Computed values

Compound & Symmetry & Case & Method & Result \\
\hline
Sc2Au2Zn3 & - & film with its surfaces parallel to the (100) planes, thickness t ≈ 9 Å (ordered-cell indices), Cu substitution at the outermost Au sites & HISS & electron work function 3.60 eV \\
Ta5Rh(110) surface & P4/mmm & 4.6 Å thick film & PBEsol+DMFT & calculated band gap 0.00 eV \\